Calculated properties

the Au_n cluster (n = 5) adsorbed on a 1T-phase PtSe2 monolayer (most stable three-dimensional or standing geometry) was studied in r2SCAN+rVV10, where its smallest Au-Au separation within the cluster equals 2.63 Å, its minimum distance to surface Se atoms equals 2.41 Å, its Bader charge transfer from the cluster to the support (positive when the cluster loses electrons) equals -0.06 e, its total Hirshfeld spin moment of the cluster equals 0.0 μB and its adhesion energy of the cluster to the support, without cluster relaxation energy (positive = attractive) equals 3.22 eV.
Within r2SCAN+rVV10, the Au_6 cluster on Mo(110) with a 1/2 ML (2×1) O overlayer in threefold hollows (most stable three-dimensional or standing geometry) is found to have a smallest Au-Au separation within the cluster of 2.65 Å, a minimum distance to surface Mo atoms of 2.71 Å, a Bader charge transfer from the cluster to the support (positive when the cluster loses electrons) of -1.29 e, a total Hirshfeld spin moment of the cluster of 0.0 μB and an adhesion energy of the cluster to the support, without cluster relaxation energy (positive = attractive) of 10.57 eV.
SiO2(101)-supported Au_6 (α-cristobalite phase, 2.4 –OSiMe3 and 2.4 –OH per nm² of surface) (energetically preferred flat adsorption geometry) was studied in r2SCAN+rVV10 (remark: may include a change of the surface itself; an atom lies within the surface; the flat form may be barely stable, or a saddle; the flat form isn't level), where its smallest Au-Au separation within the cluster equals 2.57 Å, its minimum distance to surface H atoms equals 2.39 Å, its Bader charge transfer from the cluster to the support (positive when the cluster loses electrons) equals -0.02 e, its total Hirshfeld spin moment of the cluster equals 0.0 μB and its adhesion energy of the cluster to the support, without cluster relaxation energy (positive = attractive) equals 1.54 eV.